compound & space group & case & method & volume [Å³ per atom] \\
\hline
ordered W$_{0.4}$Mo$_{0.6}$ & C2/m & uniaxial strain ∥ [100]: -1.5% & SevenNet-0 (machine-learned potential) & 16 \\
AuAlO$_2$ & I4mm & under 8 GPa pressure & r2SCAN+D3(BJ) & 13 \\